DFT results

[DFT (r2SCAN)] Rh₆IrGa (P4/mmm): reflectance at a wavelength of 450 nm = 70 %, reflectance at a wavelength of 550 nm = 77 %, reflectance at a wavelength of 633 nm = 78 %, reflectance at a wavelength of 650 nm = 78 %
[DFT (r2SCAN)] TiNi₄Rh (F4̄3m): volume = 12 Å^3/atom
[DFT (r2SCAN)] PrFeGe₃ (I4mm): imaginary part of the dielectric constant due to interband transitions at 3 eV = 18, imaginary part of the dielectric constant due to interband transitions at 5 eV = 12
[DFT (r2SCAN)] Sr₂SF₂ (P3̄m1): ΔE_hull = 27 meV/atom, atomisation energy per atom = 5.16 eV atom⁻¹, volumetric mass density = 3.94 g/cc
[DFT (r2SCAN)] YbSiN₂ (P2₁/c): electron effective mass = 0.46 m_0
[hybrid DFT (HSE06)] PtC₁₀N₂H₁₀Cl₄ (C2/m): calculated smallest direct band-gap energy E_g,dir = 2.01 eV, bandgap calculated with spin–orbit coupling (SOC) = 1.74 eV, calculated minimum direct band gap with spin-orbit coupling = 1.74 eV
[DFT (r2SCAN)] Mn₂Pd₃Au₂ (C2/m): avg. Bader charge (Mn) = 0.99 e, avg. Bader charge (Pd) = -0.32 e, avg. Bader charge (Au) = -0.51 e
[r2SCAN+U] MnZrF6 (R-3): m_n* parallel to the (001) plane = 22 m_0, electron effective mass along [001] = 48 m_0
[DFT (r2SCAN)] NiPt₆Cu₂ (Fmmm): maximum local spin magnetic moment μ_spin within a sphere = 1.14 Bohr magnetons
[DFT (r2SCAN)] Pt₂GaSb (P6̄m2): CIELAB lightness = 79, colour parameter a* = 1, CIELAB yellow-blue coordinate b* = 0.00, chroma in the CIE L*a*b* colour space = 1
[r2SCAN+rVV10] Sc₅GeBi₄ (I4/m): Bi 6s electron count per atom (filled states) = 1.7, occupied Bi 6s band center relative to the Fermi level = -10.62 eV, Bi 6p electron count per atom (filled states) = 3.9, occupied Bi 6p band center relative to the Fermi level = -2.09 eV
[hybrid DFT (HSE06)] Li₂TlLaBr₆ (R3): calculated VBM–CBM gap = 4.6 eV
[r2SCAN shifted to the HSE06 gap] Nd₂W₃O₁₂ (neodymium tungstate) (C2/c): n (E ∥ b, λ = 589 nm) = 2.00, real part of the refractive index at 589 nm with the electric field 30° off the a axis = 2.04, refractive index at 10° from [001] at a wavelength of 589 nm = 2.06
[DFT (r2SCAN)] Pb₂Hg₄O(NO₃)₆ (Fd3̄m): mean Pb Bader volume = 21.3 Å3, mean Hg Bader volume = 24.5 Å3, mean N Bader volume = 5.7 Å3, mean O Bader volume = 14.7 Å3
[r2SCAN+U shifted to the HSE06 gap] KNiInF₆ (P3̄1c): direct absorption onset at α = 1 μm⁻¹ = 6.40 eV, calculated absorption onset relative to the band gap = 0.72 eV, direct absorption onset at α = 10 μm⁻¹ = 7.83 eV, direct optical absorption coefficient α at λ = 589 nm = 0.00 per μm, theoretical maximum power conversion efficiency of a 0.5 μm thick solar cell from direct absorption = 0.0 %
[r2SCAN+rVV10] BaCaCdSb₂ (Cmc2₁): energy offset between the first and second valence bands = 0.02 eV
[DFT (r2SCAN)] V₄C₂P (Cmcm) (remark: metallic, and in good metals electrons carry most of the heat): B/G = 2.12, compressional wave velocity = 8.44 km/s, transverse elastic wave velocity v_t = 4.54 km/s, average sound velocity = 5.07 km/s, Debye temperature θ_D = 686 K, minimum lattice contribution to the thermal conductivity = 2.0 W/m-K
[DFT (r2SCAN)] CaY₅S₆ (C2/m): modulus of rigidity = 51.1 GPa, elastic modulus = 129 GPa, Poisson coefficient = 0.27, volumetric mass density = 4.40 g/cc, bulk modulus B = 93.1 GPa, A^U = 1.7
[DFT (r2SCAN)] Rb2Pd3S4 (Fddd): volume = 25 Å^3/atom
[r2SCAN+rVV10] Ba₃SrNi (Cc) (remark: metallic, and in good metals electrons carry most of the heat): B/G = 1.55, compressional wave velocity = 2.36 km/s, transverse elastic wave velocity v_t = 1.39 km/s, average sound velocity = 1.54 km/s, Debye temperature θ_D = 125 K, minimum lattice contribution to the thermal conductivity = 0.21 W/m-K
[r2SCAN+rVV10] La₂Sc₂Bi₂P (I4/mmm): electric field gradient V_zz at P = 2.32 ×10²¹ V/m², phosphorus electric field gradient (EFG) asymmetry parameter = 0.00
[r2SCAN+rVV10] AgBiPdSe3 (P212121): ΔE_hull = 31 meV/atom, atomisation energy per atom = 3.37 eV atom⁻¹, volumetric mass density = 7.77 g/cc, spin-orbit-corrected formation energy per atom = -0.283 eV atom⁻¹
[r2SCAN+rVV10] Zr₂AsS₂ (R3̄m): shortest Zr–S distance = 2.57 angstrom, shortest Zr–As distance = 2.72 angstrom
[DFT (r2SCAN)] YScRuRh (P4mm): absorption cross section per unit volume of a small sphere in water from 400 to 700 nm = 19 μm²/μm³, absorption cross section per unit volume of a small sphere in water from 700 to 1350 nm = 6.9 μm²/μm³